First-principles data

DFT-r2SCAN run on Li2GaAlSe4 in I-42m finished: lowest optical phonon at the zone centre (negative if imaginary) = 85.77 cm⁻¹
DFT-PBEsol run on monoclinic BaAu2Sb2 in P21/m finished: lowest optical phonon at the zone centre (negative if imaginary) = 37.73 cm⁻¹
DFT-r2SCAN run on rhombohedral Al2NP in R3m, pressure: 2.5 GPa finished: lowest optical phonon at the zone centre (negative if imaginary) = 161.3 cm⁻¹
DFT-r2SCAN run on rhombohedral Mg4RhPd2Au in R-3m, uniaxially strained by -1% along [0001] finished: lowest optical phonon at the zone centre (negative if imaginary) = 78.74 cm⁻¹
BLYP run on rhombohedral PtF3 in R-3c finished: lowest optical phonon at the zone centre (negative if imaginary) = 109.3 cm⁻¹
DFT-r2SCAN run on orthorhombic CsRbAu2O4 in Amm2, pressure: 2 GPa finished: lowest optical phonon at the zone centre (negative if imaginary) = 49.08 cm⁻¹
DFT-r2SCAN run on KNbS3 in Amm2 (remark: doubtful: it relaxed to a cell whose proportions differ from the given one's by over 8%) finished: lowest optical phonon at the zone centre (negative if imaginary) = 60.64 cm⁻¹
DFT-r2SCAN run on CsCd4P2As in P4/mmm, on the lattice of CsMg4P2As finished: lowest optical phonon at the zone centre (negative if imaginary) = 43.77 cm⁻¹
DFT-PBEsol run on YRhAuCu in Pmmm finished: lowest optical phonon at the zone centre (negative if imaginary) = 103.6 cm⁻¹, electron-phonon coupling constant λ = 0.073, electrons' mean free path at 300 K = 54.42 nm
DFT-r2SCAN run on monoclinic Rb2GaScO4 in P2/m finished: lowest optical phonon at the zone centre (negative if imaginary) = 79.51 cm⁻¹, mean electronic relative permittivity = 3.776, long-wavelength refractive index (mean over directions) = 1.943
DFT-PBEsol run on tetragonal CaAlIn in I4/mmm finished: lowest optical phonon at the zone centre (negative if imaginary) = 70.93 cm⁻¹, resistivity from phonons at 300 K (in the basal plane) = 21.24 μΩ cm, resistivity from phonons at 300 K (along c) = 28.00 μΩ cm, electron-phonon coupling constant λ = 0.446, electrons' mean free path at 300 K = 8.110 nm
DFT-HSE06 run on tetragonal RbAg2CuS2 in I4/mmm, fixed RbNa2CuS2 cell finished: lowest optical phonon at the zone centre (negative if imaginary) = -40.59 cm⁻¹